Computed values

AgNi3In2 (P-6m2) was studied in RPBE, where its formation energy from the elements equals -0.04 eV atom⁻¹.
Within CHGNet 0.3.0 (machine-learned potential), Ac (Fm3̄m) is found to have a Voigt–Reuss–Hill shear modulus of 4.27 GPa, a polycrystalline Young's modulus (Hill) of 12.12 GPa, a second-order elastic constant C11 of 26.58 GPa, a second-order elastic constant C12 of 23.53 GPa, a second-order elastic constant C44 of 8.26 GPa and a Poisson's ratio from the Hill-averaged bulk and shear moduli of 0.418.
Within PBE+D3(BJ), In₅Ga₂NAs₆ (R3m) is found to have a formation energy from the elements of -0.09 eV atom⁻¹.
ordered BiIn₀.₅Ga₀.₅O₃ (P6̄m2) was studied in MACE-MPA-0 (machine-learned potential), where its bulk modulus B0 equals 134 GPa.